{"compound": "P4/nmm NdSF(001) on P-43m Cu3VSe4(100)", "method": "r²SCAN+rVV10 with HSE06 band edges", "remark": "4f levels left out", "valence-band offset (NdSF minus Cu3VSe4) [eV]": -1.19, "conduction-band offset (NdSF minus Cu3VSe4) [eV]": -0.84}
{"compound": "I-42m Cu2ZnGeS4(110) on F-43m AlSb(110)", "method": "r²SCAN+rVV10 with HSE06 band edges", "valence-band offset (Cu2ZnGeS4 minus AlSb) [eV]": -0.66, "conduction-band offset (Cu2ZnGeS4 minus AlSb) [eV]": -0.55}
{"compound": "cubic CdS(110) covered by LaYO3(100)", "method": "r²SCAN+rVV10 with HSE06 band edges", "valence-band offset (LaYO3 minus CdS) [eV]": -0.66, "conduction-band offset (LaYO3 minus CdS) [eV]": 3.59}
{"compound": "PbS(110) covered by MnF2(100)", "method": "r²SCAN+rVV10 with HSE06 band edges", "valence-band offset (MnF2 minus PbS) [eV]": -1.45}